Formula & Symmetry & System & experiment & Functional & Remark & Result \\
\hline
Cs$_{2}$FI & P4/mbm, No. 127 & (100) slab, 13.1 Å film & - & PBEsol & - & ionization energy 3.48 eV \\
CrMnSe2 & P-3m1 & - & - & PBE & not the ground state & net moment 1.88 μB/atom \\
SiO$_{2}$ & R32, No. 155 & Al$_{\mathrm{Si}}$ center, 1 in 9 & - & PET-OMat-S (machine-learned potential) & - & substitution energy 2.03 eV \\
ordered Sn$_{0.6}$Si$_{0.4}$ & Cm, No. 8 & - & - & PET-OMat-S (machine-learned potential) & - & volume 29.6 Å³/atom \\
1T-SnSe$_{2}$ & - & ultrathin sheet, 3 layers & SnSe2 (P-3m1): electron affinity = 5.18 eV (n-type) & PBE+D3 & - & electron affinity 5.25 eV \\
ordered CdSe$_{0.5}$Te$_{0.5}$ & R3m, No. 160 & (11$\bar{2}$0) slab, 9.1 Å film & - & PBE & - & ionization energy 5.50 eV \\
HfTiN & Cmmm, No. 65 & (010) slab, 11.2 Å film & - & r2SCAN & - & mean distance to the nearest neighbour 2.127 Å; distance between the film's outermost nuclei 10.33 Å; shortest distance between two atoms 2.084 Å \\
HgZnSeTe & P3m1 & (11-20) surface, 4.3 Å film & - & HSE06 & - & electron affinity 3.23 eV \\